r2SCAN predicts that In4GaP2Sb3 (R3m) (+2.4% biaxial strain in the (0001) plane) has a lowest optical phonon at the zone centre (negative if imaginary) of 28.94 cm⁻¹.

HSE06 predicts that silver orthophosphate (P-3m1) (uniaxially strained by -0.5% along [11-20]) has a lowest optical phonon at the zone centre (negative if imaginary) of 24.00 cm⁻¹.

r2SCAN gives ordered Sn0.25Si0.25Ge0.5 (Pm) (uniaxially strained by +1% along [010]) a lowest optical phonon at the zone centre (negative if imaginary) of 50.53 cm⁻¹.

HSE06 gives V5Mo (P-3m1) (+1.2% biaxial strain in the (0001) plane) a lowest optical phonon at the zone centre (negative if imaginary) of 132.7 cm⁻¹.

HSE12s gives η-AuSn4 (Ccce) (uniaxially strained by +1.6% along [001]) a lowest optical phonon at the zone centre (negative if imaginary) of 30.73 cm⁻¹.

r2SCAN predicts that WSTe (F-43m) (at the lattice parameters of SnSTe) has a lowest optical phonon at the zone centre (negative if imaginary) of -98.62 cm⁻¹.

PET-MAD-S 1.6 (machine-learned potential) predicts that ScGaAl2N4 (P4mm) has a lowest optical phonon at the zone centre (negative if imaginary) of 151.4 cm⁻¹, a mean lattice thermal conductivity at 300 K of 7.018 W/(m K), a lattice thermal conductivity across the c axis at 300 K of 7.250 W/(m K), a lattice thermal conductivity along the c axis at 300 K of 6.554 W/(m K) and a mean lattice thermal conductivity at 300 K with a single isotope of each element of 7.029 W/(m K).

PBEsol predicts that strontium tin carbide (SrSnC) (P4/nmm) has a lowest optical phonon at the zone centre (negative if imaginary) of 79.58 cm⁻¹, a resistivity from phonons at 300 K (in the basal plane) of 34.30 μΩ cm, a resistivity from phonons at 300 K (along c) of 42.53 μΩ cm, an electron-phonon coupling constant λ of 0.207 and an electrons' mean free path at 300 K of 9.224 nm.

PBEsol predicts that Y2NBi (P4/nmm) ((110) in-plane biaxial strain of +2%) has a lowest optical phonon at the zone centre (negative if imaginary) of 46.56 cm⁻¹.

PBEsol predicts that Ba2Ag5LaSe5S (Cm) has a lowest optical phonon at the zone centre (negative if imaginary) of 34.71 cm⁻¹.

r2SCAN predicts that intermetallic Zr2RuIn (P4/mmm) (pressure: 8 GPa) has a lowest optical phonon at the zone centre (negative if imaginary) of 92.11 cm⁻¹.

PBEsol+SOC predicts that IrB (P63/mmc) has a lowest optical phonon at the zone centre (negative if imaginary) of 161.3 cm⁻¹.